Calculated properties

Q: What does MACE-MPA-0 (machine-learned potential) give for MoPd$_2$(11-20) (space group R-3m) (t$_{film}$ = 11.0 Å)?
A: The surface energy is 1.80 J m-2.